Simulation summary

PBE0-D3(BJ)//ωB97X-D3(BJ) predicts that the gas-phase dissociative electron attachment e⁻ + SiMe(NC4H8) → SiMe + NC4H8⁻ (ligand: pyrrolidino) (remark: not checked against measurements) has a thermochemical threshold energy at 0 K of 3.41 eV.
CCSD(T)//ωB97X-D3(BJ) predicts that the gas-phase dissociative electron attachment e⁻ + B(PH3) → B⁻ + PH3 (remark: not checked against measurements; a ground state's spin is unsure) has a thermochemical threshold energy at 0 K of 0.12 eV.
CCSD(T)//ωB97X-D3(BJ) gives neutral loss of OH on electron ionization of gaseous AsH(OH) (products: AsH⁺ + OH + 2 e⁻) (remark: not checked against measurements) a thermochemical threshold energy at 0 K of 12.78 eV.
B2GP-PLYP-D3(BJ)//ωB97X-D3(BJ) gives the gas-phase dissociative electron attachment e⁻ + Zr(NH2)(NMe2) → Zr(NH2) + NMe2⁻ (remark: not checked against measurements; a ground state's spin is unsure; spin-contaminated) a thermochemical threshold energy at 0 K of 3.40 eV.
B2GP-PLYP-D3(BJ)//ωB97X-D3(BJ) predicts that the electron-induced heterolytic cleavage MoF5(NH2) → MoF4(NH2)⁺ + F⁻ in the gas phase (remark: not checked against measurements) has a thermochemical threshold energy at 0 K of 9.26 eV.
B2GP-PLYP-D3(BJ)//ωB97X-D3(BJ) gives the gas-phase dissociative electron attachment e⁻ + GaF3(NCMe) → GaF2(NCMe)⁻ (as loosely held pieces) + F (NCMe: acetonitrile) (remark: not checked against measurements) a thermochemical threshold energy at 0 K of 2.86 eV.
CCSD(T)//ωB97X-D3(BJ) gives the gas-phase ion-pair formation e⁻ + SiH2=NH → SiHNH⁺ (rearranged) + H⁻ + e⁻ (parent molecule: silanimine) (remark: not checked against measurements) a thermochemical threshold energy at 0 K of 8.75 eV.
PBE0-D3(BJ)//ωB97X-D3(BJ) gives the gas-phase ion-pair formation e⁻ + ZnCl2(thf) → ZnCl2⁻ + THF⁺ + e⁻ (thf: tetrahydrofuran) (remark: not checked against measurements) a thermochemical threshold energy at 0 K of 8.68 eV.